[r2SCAN] inverse Heusler Fe2CoSi(210) surface (No. 216): workfunction = 4.34 eV
[HSE06] ZnGaGeN3 (No. 3), no spin: average volume per atom = 11.4 Å³ per atom
[r2SCAN] BaZn5 intermetallic (No. 191): ΔEf = -0.18 eV per atom
[r2SCAN] FeCo3Ni4 intermetallic (No. 139): magnetic moment per atom = 1.42 μB/atom